Simulation summary

| formula | system | method | remark | Bader partial charge on the zirconium atom [e] | Q_Bader(ligands, total) [e] | distance the Zr atom is displaced outwards [Å] | shortest surface bond of the Zr atom [Å] | no. of Zr-surface bonds left |
|---|---|---|---|---|---|---|---|---|
| F-terminated m-ZrO2(-111) (18.0 F nm⁻²) | top Zr atom (originally bonded to 6 F; already out on the surface, 6.4 Å from its lattice site) carrying 4 SCH3 (the surface has 4 F fewer), for a reconstructed variant of the surface, lateral cell area 1.33 nm² | r2SCAN+rVV10 | a state may be metastable; includes a rearrangement of the surface; the surface has many rebuilt forms, and lower ones may exist; the surface is metastable, as it has a lower form | 2.28 | -1.80 | -0.19 | 2.25 | 2 |